First-principles data

Formula; Space group; Case; Functional; Remark; Result
gallium zinc oxide (amorphous, 1 Ga per 2 Zn); -; "O atom (bonded to 1 Ga and 2 Zn; 3.44 Å from the defect) at an O vacancy holding one H (charge -1; as H on metal; the missing O was bonded to 1 Ga and 3 Zn; nearest metals Zn at 1.3 Å, Ga at 1.7 Å, Zn at 2.0 Å, Zn at 2.1 Å and Zn at 3.2 Å)"; LAK on r2SCAN geometries; "such values missed their lab check; a learned potential made the glass; it may ionize in a larger cell; metals trap two of the electrons, and in HSE06 such forms are almost never as stable as charge +1"; C_Q (e²qQ/h) of ¹⁷O 3.97 MHz
2H-aluminium nitride; -; defect pair of a Hf atom occupying an Al lattice site and a Li atom occupying an Al lattice site (Hf_Al–Li_Al), most stable configuration of each charge state; r²SCAN; not checked against measurements; "minimum principal component of the elastic dipole tensor, charge state -1, Fermi level at the valence band maximum (positive for expansion) -1.6 eV; middle principal elastic dipole moment at charge -1, Fermi level at VBM (sign convention: positive expands the crystal) 20.1 eV; largest principal value of the elastic dipole tensor in charge state -1 with the Fermi level at the VBM (positive for lattice expansion) 21.9 eV"
corundum (aluminum(III) oxide); -; defect pair of an Y atom occupying an Al lattice site and an O self-interstitial (Y_Al–O_i), charge +2, spin 1, about C1 symmetry, nucleus: O with 3 Al at 1.90 to 2.17 Å, 1 O at 2.08 Å and 1 Y at 2.35 Å, 4.87 Å from the atom with the most spin; r2SCAN on HSE06 geometries; in a test radical the isotropic part was over 25% off the all-electron value; "¹⁷O A_iso -37.3 MHz; ¹⁷O anisotropic hfi parameter (A∥ − a)/2 -42.1 MHz"
Rh solute atom at the [001] symmetric tilt Σ5 (310) grain boundary in face-centred cubic Cu; -; area per solute atom of 0.81 nm²; RPBE; only its sign in r2SCAN was checked against measurements; Rice-Wang strengthening energy per solute atom (positive = strengthening, negative = embrittling), solute left at its as-cleaved site 0.60 eV
TaH2I3 + H2 → TaH3I2 + HI (gas-phase protonolysis); -; -; ωB97M-V//ωB97X-D3(BJ); "this method missed its lab check on activation energies; the saddle lies below the separated products"; enthalpic barrier at 298 K from infinitely separated reactants along the singlet reaction path 128.1 kJ mol⁻¹
amorphous Al2O3/amorphous In3GaZn2O8 heterostructure; -; "Zn atom (bonded to 4 O at 1.93 to 2.02 Å; 3.1 Å from the defect's centre; 0.5 Å into the amorphous In3GaZn2O8 from the interface) at an O vacancy with added NH (charge +6; 0.6 Å into the amorphous In3GaZn2O8 from the interface) in a stack"; r2SCAN ΔSCF on HSE06 geometries; "atoms' shifts narrowly missed their lab check; one small model of the interface; includes a wider rearrangement of the stack; an unsure alignment; atoms move off their sites; the passivant doesn't stay bonded at the defect"; ΔBE (Zn 2p, same atom, with defect minus without) 1.53 eV
indium gallium oxide (amorphous, 1 In per 1 Ga); -; "O atom (bonded to 2 In and 1 Ga; 2.76 Å from the defect) at interstitial H (charge -1; as H on metal; nearest metals Ga at 1.5 Å, Ga at 1.7 Å, Ga at 2.9 Å, In at 3.0 Å and In at 3.3 Å)"; LAK on r2SCAN geometries; "such values missed their lab check; a learned potential made the glass; usually not the lowest form at this charge"; C_Q (e²qQ/h) of ¹⁷O 5.97 MHz
Os; P63/mmc; Mn on Os's site; optB86b-vdW on r2SCAN geometries; not checked against measurements; Mn defect formation energy (reference: elemental bulk Mn) -0.17 eV